Simulation summary

vdW-DF predicts that RuTi3CN (Amm2) has a cell volume per atom of 12.9 Å³ per atom.
PBEsol+SOC gives Mo2InGaO6 (Pm) a density of states within about 0.4 eV of the Fermi energy of 0.313 states/eV per atom, a maximum atom-resolved spin moment of 1.738 μB and a maximum absolute m_orb over all atomic sites of 0.089 μB.
MACE-MPA-0 (machine-learned potential) predicts that MgPb2SSe2 (P-3m1) has a C44 of 33.62 GPa, a ν_VRH of 0.290, a polycrystalline longitudinal sound velocity of 3.552 km s⁻¹, a v_t (polycrystal) of 1.932 km s⁻¹ and a θ_D^el of 216.4 K.
DFT-LDA predicts that rock-salt indium phosphide (under uniaxial strain of -1.5% in the [111] direction) has a lowest q = 0 optical phonon frequency ν_opt (minus sign if imaginary) of 178.4 cm^-1.